DFT results

We ran PBEsol on r²SCAN geometries on Rh migration by the vacancy mechanism in W [Im-3m] (on W's site, paired with a vacancy of W) (remark: the same calculation in r2SCAN missed its lab check on differences between solutes) and found that its activation energy of diffusion with equilibrium vacancies is 4.50 eV and its E<sub>a</sub> for diffusion at constant c<sub>v</sub> is 1.09 eV.
We ran DFT-r2SCAN on palladium diffusion via vacancies in cubic AlRh [Pm-3m] (Al-substitutional, in a pair with V_Al, rich limits at Δμ<sub>i</sub> = 0 or zero vacancy formation energy, whichever is reached first, without other compounds) (remark: this method missed its lab check; may not be converged with the cell's size; an upper bound; diffusion in real samples may be far faster) and found that its Rh-rich activation energy for diffusion via equilibrium vacancies is 3.32 eV and its Al-rich activation energy for diffusion via equilibrium vacancies is 5.11 eV.
When germanium diffusion via vacancies in orthorhombic Ni<sub>2</sub>Si [Pnma] (Ni sublattice, paired with V_Ni, lattice parameters b < a < c, rich limits at the elemental references or the onset of spontaneous vacancy formation, other compounds not considered) is calculated with RPBE on r²SCAN geometries (remark: the same calculation in r2SCAN missed its lab check; diffusion in real samples may be far faster), the Ni-rich activation energy for diffusion via equilibrium vacancies is 1.84 eV and the Si-rich activation energy for diffusion via equilibrium vacancies is 1.07 eV.
When zirconium diffusion via vacancies in hexagonal Ti<sub>3</sub>SiC<sub>2</sub> [P6<sub>3</sub>/mmc] (replacing silicon, with a silicon-site vacancy as its partner) is calculated with PBEsol on r²SCAN geometries (remark: the same calculation in r2SCAN missed its lab check; diffusion in real samples may be far faster), the diffusion activation energy at the equilibrium vacancy concentration, bulk Si reference is 3.54 eV.
When La migration by the vacancy mechanism in PtAl2 [Fm-3m] (on Al's site, paired with a vacancy of Al, rich limits set by the pure elements or spontaneous vacancies, ignoring other compounds) is calculated with optB86b-vdW on r²SCAN geometries (remark: the same calculation in r2SCAN missed its lab check; may not be converged with the cell's size; diffusion in real samples may be far faster), the Pt-rich activation energy for diffusion via equilibrium vacancies is 1.09 eV and the Al-rich activation energy for diffusion via equilibrium vacancies is 2.41 eV.
We ran optB86b-vdW on r²SCAN geometries on Re migration by the vacancy mechanism in Ni2Al3 [P-3m1] (on Ni's site, paired with a vacancy of Ni, rich limits set by the pure elements or spontaneous vacancies, ignoring other compounds) (remark: the same calculation in r2SCAN missed its lab check; diffusion in real samples may be far faster) and found that its Ni-rich activation energy for diffusion via equilibrium vacancies is 4.16 eV and its Al-rich activation energy for diffusion via equilibrium vacancies is 2.62 eV.
We ran optB86b-vdW on r²SCAN geometries on calcium diffusion via vacancies in hexagonal TaSi<sub>2</sub> [P6<sub>2</sub>22] (Si-substitutional, in a pair with V_Si, rich limits at Δμ<sub>i</sub> = 0 or zero vacancy formation energy, whichever is reached first, without other compounds) (remark: the same calculation in r2SCAN missed its lab check; diffusion in real samples may be far faster) and found that its Ta-rich activation energy for diffusion via equilibrium vacancies is 1.91 eV and its Si-rich activation energy for diffusion via equilibrium vacancies is 2.59 eV.
When Ta migration by the vacancy mechanism in Os [P63/mmc] (on Os's site, paired with a vacancy of Os) is calculated with DFT-r2SCAN (remark: this method missed its lab check on differences between solutes), the activation energy of diffusion with equilibrium vacancies is 6.32 eV and the E<sub>a</sub> for diffusion at constant c<sub>v</sub> is 3.05 eV.
We ran PBEsol on r²SCAN geometries on nickel diffusion via vacancies in hexagonal VN [P-6m2] (at a V lattice site with a paired V vacancy, rich limits bounded by the pure elements or by spontaneously forming vacancies, no competing compounds included) (remark: the same calculation in r2SCAN missed its lab check; diffusion in real samples may be far faster) and found that its V-rich activation energy for diffusion via equilibrium vacancies is 6.82 eV and its N-rich activation energy for diffusion via equilibrium vacancies is 4.06 eV.
When potassium diffusion via vacancies in orthorhombic TiSi<sub>2</sub> [Cmcm] (Si-site substitution plus Si vacancy, a < c < b cell convention, element-rich limits at the elemental phases or spontaneous vacancy onset, ignoring other compounds) is calculated with PBEsol on r²SCAN geometries (remark: the same calculation in r2SCAN missed its lab check; diffusion in real samples may be far faster), the Ti-rich activation energy for diffusion via equilibrium vacancies is 0.48 eV and the Si-rich activation energy for diffusion via equilibrium vacancies is 1.49 eV.
When scandium diffusion via vacancies in cubic AlRu [Pm-3m] (initial Sc substitution on the Ru sublattice with an Ru vacancy, most stable pair places Sc on an Al site, chemical-potential bounds set by the pure elements or zero vacancy formation energy, no other compounds considered) is calculated with RPBE on r²SCAN geometries (remark: the same calculation in r2SCAN missed its lab check; an upper bound; diffusion in real samples may be far faster), the Ru-rich activation energy for diffusion via equilibrium vacancies is 3.54 eV and the Al-rich activation energy for diffusion via equilibrium vacancies is 2.27 eV.
When tin diffusion via vacancies in hexagonal WC [P-6m2] (W-substitutional, in a pair with V_W, rich limits at Δμ<sub>i</sub> = 0 or zero vacancy formation energy, whichever is reached first, without other compounds) is calculated with PBEsol on r²SCAN geometries (remark: the same calculation in r2SCAN missed its lab check; diffusion in real samples may be far faster), the W-rich activation energy for diffusion via equilibrium vacancies is 10.10 eV and the C-rich activation energy for diffusion via equilibrium vacancies is 9.61 eV.
When palladium diffusion via vacancies in hexagonal Re [P6<sub>3</sub>/mmc] (replacing rhenium, with a rhenium-site vacancy as its partner) is calculated with optB86b-vdW on r²SCAN geometries (remark: the same calculation in r2SCAN missed its lab check on differences between solutes), the activation energy of diffusion with equilibrium vacancies is 5.06 eV and the E<sub>a</sub> for diffusion at constant c<sub>v</sub> is 1.72 eV.
We ran DFT-r2SCAN on titanium diffusion via vacancies in hexagonal Hf [P6<sub>3</sub>/mmc] (replacing hafnium, with a hafnium-site vacancy as its partner) (remark: this method missed its lab check on differences between solutes) and found that its activation energy of diffusion with equilibrium vacancies is 3.43 eV and its E<sub>a</sub> for diffusion at constant c<sub>v</sub> is 0.91 eV.
When Al migration by the vacancy mechanism in NbSi2 [P6222] (on Si's site, paired with a vacancy of Si, rich limits set by the pure elements or spontaneous vacancies, ignoring other compounds) is calculated with RPBE on r²SCAN geometries (remark: the same calculation in r2SCAN missed its lab check; diffusion in real samples may be far faster), the Nb-rich activation energy for diffusion via equilibrium vacancies is 2.26 eV and the Si-rich activation energy for diffusion via equilibrium vacancies is 3.05 eV.
We ran PBEsol on r²SCAN geometries on nickel diffusion via vacancies in cubic RuSi [Pm-3m] (Si-substitutional, in a pair with V_Si, rich limits at Δμ<sub>i</sub> = 0 or zero vacancy formation energy, whichever is reached first, without other compounds) (remark: the same calculation in r2SCAN missed its lab check; may not be converged with the cell's size; diffusion in real samples may be far faster) and found that its Ru-rich activation energy for diffusion via equilibrium vacancies is 3.14 eV and its Si-rich activation energy for diffusion via equilibrium vacancies is 4.06 eV.
When Ni migration by the vacancy mechanism in IrSi [Pnma] (on Ir's site, paired with a vacancy of Ir, axes b < a < c, rich limits set by the pure elements or spontaneous vacancies, ignoring other compounds) is calculated with RPBE on r²SCAN geometries (remark: the same calculation in r2SCAN missed its lab check; an upper bound; diffusion in real samples may be far faster), the Ir-rich activation energy for diffusion via equilibrium vacancies is 4.36 eV and the Si-rich activation energy for diffusion via equilibrium vacancies is 3.04 eV.
We ran RPBE on r²SCAN geometries on Al migration by the vacancy mechanism in TaN [P-62m] (on Ta's site, paired with a vacancy of Ta, rich limits set by the pure elements or spontaneous vacancies, ignoring other compounds) (remark: the same calculation in r2SCAN missed its lab check; may not be converged with the cell's size; diffusion in real samples may be far faster) and found that its Ta-rich activation energy for diffusion via equilibrium vacancies is 5.94 eV and its N-rich activation energy for diffusion via equilibrium vacancies is 3.97 eV.
When gold diffusion via vacancies in hexagonal AlV<sub>2</sub>C [P6<sub>3</sub>/mmc] (replacing aluminum, with an aluminum-site vacancy as its partner) is calculated with RPBE on r²SCAN geometries (remark: the same calculation in r2SCAN missed its lab check; diffusion in real samples may be far faster), the diffusion activation energy at the equilibrium vacancy concentration, bulk Al reference is 3.36 eV.
When lanthanum diffusion via vacancies in cubic TiRu [Pm-3m] (Ti-substitutional, in a pair with V_Ti, rich limits at Δμ<sub>i</sub> = 0 or zero vacancy formation energy, whichever is reached first, without other compounds) is calculated with PBEsol on r²SCAN geometries (remark: the same calculation in r2SCAN missed its lab check; an upper bound; diffusion in real samples may be far faster), the Ru-rich activation energy for diffusion via equilibrium vacancies is 4.32 eV and the Ti-rich activation energy for diffusion via equilibrium vacancies is 5.83 eV.
We ran RPBE on r²SCAN geometries on indium diffusion via vacancies in cubic ZrC [Fm-3m] (C-substitutional, in a pair with V_C, rich limits at Δμ<sub>i</sub> = 0 or zero vacancy formation energy, whichever is reached first, without other compounds) (remark: the same calculation in r2SCAN missed its lab check; diffusion in real samples may be far faster) and found that its Zr-rich activation energy for diffusion via equilibrium vacancies is 3.04 eV and its C-rich activation energy for diffusion via equilibrium vacancies is 3.92 eV.
When potassium diffusion via vacancies in orthorhombic MoN [Pnma] (Mo-site substitution plus Mo vacancy, b < c < a cell convention, element-rich limits at the elemental phases or spontaneous vacancy onset, ignoring other compounds) is calculated with optB86b-vdW on r²SCAN geometries (remark: the same calculation in r2SCAN missed its lab check; the perfect host can distort, which makes this less sure; a structure wasn't relaxed in its final electronic state; diffusion in real samples may be far faster), the Mo-rich activation energy for diffusion via equilibrium vacancies is 3.41 eV and the N-rich activation energy for diffusion via equilibrium vacancies is 2.33 eV.
When magnesium diffusion via vacancies in cubic AlMo<sub>3</sub> [Pm-3n] (Mo-substitutional, in a pair with V_Mo, rich limits at Δμ<sub>i</sub> = 0 or zero vacancy formation energy, whichever is reached first, without other compounds) is calculated with optB86b-vdW on r²SCAN geometries (remark: the same calculation in r2SCAN missed its lab check; an upper bound; diffusion in real samples may be far faster), the Mo-rich activation energy for diffusion via equilibrium vacancies is 5.83 eV and the Al-rich activation energy for diffusion via equilibrium vacancies is 5.53 eV.
We ran optB86b-vdW on r²SCAN geometries on calcium diffusion via vacancies in orthorhombic ZrSi<sub>2</sub> [Cmcm] (on Si's site, paired with a Si vacancy, axes c < a < b, rich limits from the pure elements or spontaneous vacancy formation, competing phases ignored) (remark: the same calculation in r2SCAN missed its lab check; diffusion in real samples may be far faster) and found that its Zr-rich activation energy for diffusion via equilibrium vacancies is 0.68 eV and its Si-rich activation energy for diffusion via equilibrium vacancies is 1.68 eV.